Simulation summary

| crystal | system | functional | remark | ionic contribution to the polarization based on formal charges [μC cm⁻²] |
|---|---|---|---|---|
| a (001) superlattice of rutile TiO2 and SnO2 | 3 and 3 cation planes in turn, stress-free, space group Amm2, the ideal rutile cell's axes a ≤ b | DFT-PBEsol | not checked against measurements; the cell is polar, so this may be a frozen ferroelectric's response; undoped rutile TiO2 comes out much too soft | 10.1 |
| rutile TiO2 with 2 Al for Ti and 1 O vacancy in 8 formula units | lowest arrangement found, (110) film clamped to the lattice of RuO2, space group Cm, the ideal rutile cell's axes a ≤ b | DFT-PBEsol | not checked against measurements; the cell is polar, so this may be a frozen ferroelectric's response; undoped rutile TiO2 comes out much too soft; includes local shifts around the defects | 18.8 |
| TiO2:Al (rutile, 2 Al_Ti + 1 V_O in 16 f.u.) | lowest arrangement found, (101) film strained 50% of the way to the lattice of IrO2, space group Cm, the ideal rutile cell's axes | r2SCAN+rVV10 | not checked against measurements; the rutile cell can't hold a distortion that may lower it; functionals give different space groups; for one orientation of the dopants; the cell is polar, so this may be a frozen ferroelectric's response; undoped rutile TiO2 comes out much too soft; includes local shifts around the defects | 7.7 |
| rutile TiO2 codoped with 1 Al_Ti and 1 F_O per 8 f.u. | (101) epilayer commensurately strained on SnO2, most stable atomic arrangement identified, sp. gr. P1, crystallographic axes of ideal rutile | DFT (LDA) | not checked against measurements; for one orientation of the dopants; the cell is polar, so this may be a frozen ferroelectric's response; undoped rutile TiO2 comes out much too soft; includes local shifts around the defects | 23.8 |
| perovskite SrTiO3 with 1 In for Ti and 1 F for O in 4 formula units | lowest arrangement found, stress-free, space group P1, pseudocubic axes a ≤ b ≤ c | DFT (LDA) | not checked against measurements; the cell is polar, so this may be a frozen ferroelectric's response; omits the quantum motion that keeps real SrTiO3 non-polar; includes local shifts around the defects | 6.3 |
| rutile TiO2 with 1 Ti replaced by Si in a supercell of 8 formula units | (110) layer, +2% equibiaxial strain, P1 space group, rutile aristotype axes a ≤ b | DFT (LDA) | not checked against measurements; functionals disagree on how polar it is; for one orientation of the dopants; the cell is polar, so this may be a frozen ferroelectric's response; undoped rutile TiO2 comes out much too soft; includes local shifts around the defects | 6.7 |
| perovskite-structured PbTiO3 | space group P4mm, zero stress, pseudocubic axes with a ≤ b ≤ c | DFT-PBEsol | not checked against measurements; functionals give different forms of the perovskite cell; the cell is polar, so this may be a frozen ferroelectric's response | 65.4 |
| Nd/Ta co-substituted rutile TiO2 (1 Nd and 1 Ta per 8 f.u., each replacing one Ti) | most stable configuration found, cell and ions fully relaxed, P1 symmetry, ideal rutile axes (a ≤ b) | r2SCAN+rVV10 | not checked against measurements; functionals give different forms of the rutile cell; the cell is polar, so this may be a frozen ferroelectric's response; undoped rutile TiO2 comes out much too soft; includes local shifts around the defects | 11.5 |
| rutile TiO2 supercell (8 formula units) with 2 V substituting for Ti and 2 N for O | most stable configuration found, cell and ions fully relaxed, P1 symmetry, ideal rutile axes (a ≤ b) | DFT-PBEsol | not checked against measurements; the cell is polar, so this may be a frozen ferroelectric's response; undoped rutile TiO2 comes out much too soft; includes local shifts around the defects | 40.1 |
| Ga-substituted perovskite SrTiO3 (1 Ga_Ti + 1 H_i per 4 f.u.) | Pm-symmetry configuration, lowest in energy of those found, stress σ = 0, pseudocubic directions with c ≥ b ≥ a | DFT (LDA) | not checked against measurements; the cell is polar, so this may be a frozen ferroelectric's response; omits the quantum motion that keeps real SrTiO3 non-polar; includes local shifts around the defects | 11.0 |
| anatase TiO2 with 3 Sc for Ti and 1 interstitial Sc in 16 formula units | lowest arrangement found, stress-free, space group P1, the ideal anatase cell's axes a ≤ b | DFT (LDA) | not checked against measurements; the cell is polar, so this may be a frozen ferroelectric's response; includes local shifts around the defects | 5.4 |
| rutile TiO2 | (110) film clamped to the lattice of IrO2, space group Cmm2, the ideal rutile cell's axes a ≤ b | r2SCAN+rVV10 | not checked against measurements; the cell is polar, so this may be a frozen ferroelectric's response; undoped rutile TiO2 comes out much too soft | 41.6 |